DFT results

| Compound | Symmetry | System | Method | Remark | Result | measured |
|---|---|---|---|---|---|---|
| CoGeNiSi | Pmn21 | - | PET-OMat-S (machine-learned potential) | - | isotropic shear modulus μ (Hill approximation) 66.52 GPa; Young's modulus (Voigt–Reuss–Hill average) 175.4 GPa; Hill-averaged Poisson ratio 0.319 | - |
| (001)-oriented trirutile-type F6Li2Ti surface | - | 18.1 Å film | PBE | - | E_surf 0.21 J m⁻² | - |
| Pb2SSe | P4/mmm | (110) surface, 9.2 Å film | revPBE | - | electron affinity 3.47 eV | - |
| GeSi2C2Sn | P3m1 | neutral Ge vacancy (site 2 of 2), 48-atom cell | r2SCAN | - | D(E) averaged from about 0.4 eV below to about 0.4 eV above E_F 0.076 states/eV per atom | - |
| Al2CTe | R3m | H_i[0] center, 28-atom cell | PBE+D3(BJ) | - | calculated highest occupied to lowest unoccupied eigenvalue gap 0.000 eV | - |
| tetragonal ZrOS | P4/nmm | (101) surface, 9.3 Å film | PBEsol | - | electron affinity 4.04 eV | - |
| NbReS8W2 | Pmm2 | Ta_W center (site 2 of 2), 1 in 4 | r2SCAN+rVV10 | doubtful: it includes the strain energy of another functional's geometry | substitutional energy -0.85 eV | - |
| (11-20)-oriented h-NSc surface | - | 9.2 Å film | PBE | - | electron affinity 2.21 eV | - |
| (010)-oriented FeB-type LaSi surface | - | 4.0 Å film | PBE | - | E_surf 0.87 J m⁻² | - |
| ordered Sn0.1Ge0.1Si0.8 | P1 | - | r2SCAN | - | calculated band gap E_g 0.74 eV | - |
| GeO | P4/nmm | - | rVV10 | - | unit-cell edge length a 3.654 Å; length of lattice vector c 4.503 Å; crystal density 4.896 g/cm3; average nearest-neighbor distance 2.105 Å; mean Ge–neighbor distance (4 nearest neighbors) 2.105 Å | - |
| NbS2 | R-3m | two-dimensional crystal, 2 layers | LDA+SOC | - | D(E) averaged from about 0.2 eV below to about 0.2 eV above E_F 0.582 states/eV per atom | - |
| ClCuFH | R3m | two-dimensional crystal, 3 layers | PBE+D3 | doubtful | work function 8.82 eV | - |
| LaO6PPb2 | Fm-3m | - | PBEsol | - | hole effective mass (harmonic mean over directions) 0.441 m₀; highest phonon frequency at q = 0 for the cell used in the calculation 805.4 cm^-1 | - |
| Rh | - | thin film exposing the (111) face, about 11 Å thick | LDA | - | D(E) averaged from about 0.2 eV below to about 0.2 eV above E_F 1.537 states/eV per atom | - |
| (10-10)-oriented AgMg surface | R-3m | 4.3 Å film | PBEsol | - | work function 3.78 eV | - |
| ordered In0.5Ga0.5Se | P3m1 | Pb_Ga center (site 2 of 2), 1 in 8 | PBEsol+D3(BJ) | doubtful: the moment doesn't fit the electron count, so bands are partly filled on this k-mesh | calculated highest occupied to lowest unoccupied eigenvalue gap 0.000 eV | - |
| CoNiSi2 | Pmm2 | - | PBE | - | magnetic moment 0.07 μ_B/atom | - |
| Sc2V | P-6m2 | (11-20) surface, 4.7 Å film | PBEsol | - | D(E) averaged from about 0.2 eV below to about 0.2 eV above E_F 1.516 states/eV per atom; degree of spin polarisation around E_F -8.25 %; highest spin magnetic moment among all atomic sites 1.408 μB | - |
| AuGa2 | Fm-3m | (111) surface, 14.1 Å film | PBEsol | - | work function 4.35 eV | - |
| (110)-oriented NaCl-type AsSn surface | - | 12.1 Å film | PBEsol | - | work function 4.52 eV | - |
| GeSi3 | P3m1 | (11-20) surface, 5.8 Å film, hydrogen-capped | PBE0@PBE | - | electron affinity 2.36 eV | - |
| ordered AsSbSe0.5Te2.5 | Pm | two-dimensional crystal, 2 layers | HSE06 | doubtful | electron affinity 4.04 eV | - |
| CsKSe3 | Cmc21 | - | HSE06 | doubtful: it includes the strain energy of another functional's geometry | excess enthalpy over a mechanical mixture of Cmc21 Cs2Se3 and Cmc21 K2Se3 0.298 meV atom⁻¹ | - |
| Mg2N2Sr | P-3m1 | - | PBE+D3(BJ) | - | calculated band gap E_g 1.65 eV | - |
| FeSe | P4/nmm | two-dimensional crystal, 1 layer | LDA | doubtful: it includes the strain energy of another functional's geometry | ΔH_f -0.13 eV/atom | - |
| BaPbTi2O6 | P4mm | - | MACE-MPA-0 (machine-learned potential) | - | excess enthalpy over a mechanical mixture of P4mm PbTiO3 and P4mm BaTiO3 5.730 meV atom⁻¹ | - |
| GeSiO4 | I-4 | In substituting for Si, under +2.25% of biaxial strain in the (001) plane, 1 in 4 | PBE+D3 | - | total magnetic moment per cell 1 μB; highest spin magnetic moment among all atomic sites 0.107 μB | - |
| TiIrO4 | Cmmm | (010) surface, 6.4 Å film | r2SCAN | - | calculated band gap E_g 0.00 eV | - |
| B2FeNi | Pmn21 | C_B center (next to 2 B, 3 Fe and 4 Ni), 1 in 16 | PBE | - | D(E) averaged from about 0.4 eV below to about 0.4 eV above E_F 0.533 states/eV per atom; degree of spin polarisation around E_F -20.74 %; total magnetic moment per cell 2.368 μB; highest spin magnetic moment among all atomic sites 0.616 μB | - |
| Pt2RuNiSi4 | Pm | - | SevenNet-0 (machine-learned potential) | - | average volume per atom 14.1 Å³ per atom | - |
| B4 MgSe | - | - | PBE+D3(BJ) | - | calculated band gap E_g 2.67 eV | MgSe (zinc blende, F-43m): band gap 4.05 eV (300 K) |